{"compound": "ZnPtTe₂Br₂", "space_group": "P3m1", "method": "r²SCAN+rVV10", "density [g cm⁻³]": 6.88, "decomposition energy (negative if stable) [meV per atom]": 62, "E_coh per atom [eV atom⁻¹]": 3.29}
{"compound": "Ca2NiCoO6", "space_group": "P21/c", "method": "r2SCAN", "average volume per atom [Å³ per atom]": 10}
{"compound": "Os2Pt2H", "space_group": "P-3m1", "method": "r²SCAN+rVV10", "average volume per atom [Å³ per atom]": 13}
{"compound": "BaZn(SeO₃)₂", "space_group": "P2₁/m", "method": "PBE", "average volume per atom [Å³ per atom]": 19}
{"compound": "LiMgPtP", "space_group": "F4̄3m", "method": "PBE", "E_form [eV atom⁻¹]": -0.6}
{"compound": "SrZnCl₄", "space_group": "I4₁/a", "method": "r2SCAN", "density [g cm⁻³]": 3.21, "decomposition energy (negative if stable) [meV per atom]": -7, "E_coh per atom [eV atom⁻¹]": 3.53}
{"compound": "Ca₅Cu₂O₄Cl₆", "space_group": "I4/mmm", "method": "r²SCAN+rVV10", "E_form [eV atom⁻¹]": -2.4}
{"compound": "Rb₂GeBr₆", "space_group": "Fm3̄m", "method": "PBE", "density [g cm⁻³]": 3.81, "decomposition energy (negative if stable) [meV per atom]": 41, "E_coh per atom [eV atom⁻¹]": 2.60}